When slip by 1/2[1-11] on (121) in CuAl2 [I4/mcm] (between atomic planes 1.17 Å apart) is calculated with r2SCAN (remark: not checked against measurements), the unstable stacking fault energy (relaxed only along the normal) is 1047 mJ/m², the fraction of the slip at the energy's maximum (relaxed only along the normal) is 0.69 and the greatest restoring stress (relaxed only along the normal) is 11.01 GPa. We ran HSE06 on the oxygen vacancy with 2 adjacent Hf replaced by 2 La near the interface between amorphous HfO2 and amorphous InGa3Zn2O8 (0.2 Å into the a-HfO2 from interface 1) (remark: one site in one model; shallow levels aren't counted; includes a wider rearrangement of the stack) and found that its stable charge across the gap of amorphous InGa3Zn2O8 is 0.00 e. We ran r²SCAN+rVV10 on Sc,Nb-codoped polar orthorhombic Hf0.5Zr0.5O2 (Pca2₁) with 12.5% Sc and 12.5% Nb on the cation sites (zero stress, one Hf12Zr12Sc4Nb4O64 SQS supercell, coherent switching path through the t-phase) (remark: not checked against measurements) and found that its switching barrier is 53.7 meV per formula unit, its energy of the reversed state relative to the start, with the dopants left in place is -1.6 meV per formula unit and its spontaneous polarization (half the charge switched along c) is 55.1 μC/cm². We ran r²SCAN+rVV10 on the reaction Hf(OCH3)* + F* + CH3OH(g) → Hf(OCH3)2* + HF(g) at a top Hf atom (originally bonded to 6 F) on HfF4(100) facet (in-plane supercell area: 1.52 nm2) (remark: not checked against measurements; a state may be metastable) and found that its reaction energy of the ligand's uptake is 0.24 eV.